When MnP-type PdGe (Pnma) is calculated with DFT-r2SCAN, the shear modulus G is 53 GPa and the Young's modulus (Y) is 141 GPa.
When Rb2Zr9Ru12Al5Sb2 (P-4m2) is calculated with DFT-r2SCAN, the shear modulus G is 38 GPa and the Young's modulus (Y) is 94 GPa.
When LaCuOSe (P4/nmm) is calculated with DFT-r2SCAN, the shear modulus G is 33 GPa and the Young's modulus (Y) is 88 GPa.
We ran r2SCAN+rVV10 on Tl5Cu4Sc10S20 (P-1) and found that its shear modulus G is 34 GPa and its Young's modulus (Y) is 87 GPa.